At the PET-MAD-S 1.6 (machine-learned potential) level, Ta₆CAs₅ (Amm2, No. 38) shows a lowest optical phonon at the zone centre (negative if imaginary) of -62.31 cm⁻¹.